First-principles data

Tl3Cr2NpSe6 (C2/m)
functional: r2SCAN+rVV10
Cr atomic magnetic moment μ(Cr): 3.07 Bohr magnetons
Np atomic magnetic moment μ(Np): 3.54 Bohr magnetons

BaCaPt (P4/nmm)
functional: r²SCAN
average volume per atom: 31.3 A^3/atom

Yb2SnGe2 (P4/mbm)
functional: r²SCAN
elastic stiffness constant C11: 91.3 GPa
elastic stiffness constant C12: 54.9 GPa
elastic stiffness constant C13: 29.6 GPa
elastic stiffness constant C33: 119 GPa
elastic stiffness constant C44: 39.0 GPa
elastic stiffness constant C66: 29.5 GPa

ScGa(BO3)2 (R-3)
functional: r²SCAN
pressure coefficient of the band gap dE_g/dP: 29.9 meV/GPa
computed bandgap volume deformation potential αV: -5.64 eV
computed logarithmic volume derivative of the minimum direct bandgap: -5.62 eV
bulk modulus B: 188 GPa